Calculated properties

r2SCANh gives NdO4Ta (space group Cmc21) a heat of formation of -3.5 eV per atom.
PBEsol gives a (311)-oriented surface of Al2OY6 (space group Fm-3m) a surface formation energy of 1.3 J/m^2.
r2SCAN predicts that Al4HfMgN6 (space group Cm) has a shear modulus G of 94 GPa and a modulus of elasticity of 241 GPa.
r2SCAN gives the (010) surface of SnW2O8 (space group P2/c) an IP of 9.2 eV.
r2SCAN predicts that LaIr2BeSi (space group I4mm) has a D_calc of 10.85 g/cm^3, an energy relative to competing phases of 14 meV atom⁻¹, an atomisation energy per atom of 6.26 eV per atom and a density of states at the Fermi level of 0.33 per eV per atom.
r2SCAN+U gives NbO10V3 (space group Pc) a B0 of 122 GPa.
HSEsol gives AsPRh2SiTe (space group P21) a heat of formation of -0.7 eV per atom.
r2SCAN+U predicts that BO4W (space group I41/amd) (temperature: 300) has a 4-phonon to total scattering rate ratio τ_4ph⁻¹/τ_tot⁻¹ for heat-carrying modes (phonon BTE, r2SCAN+U, 300 K) of 3.0 % and a thermal-conductivity-weighted median phonon mean free path Λ50 at room temperature (Boltzmann transport, r2SCAN with Hubbard U) of 146.2 nm.